DFT results

MoTaHf₂Ge₂ (Pmc2₁, orthorhombic)
functional: GGA-PBEsol
volume: 17.3 Å³ per atom

Mg2STe (I-42d), neutral S interstitial, 32-atom cell, from the pure elements
functional: r2SCAN+SOC
remark: doubtful: it includes the strain energy of another functional's geometry
defect formation energy: 0.85 eV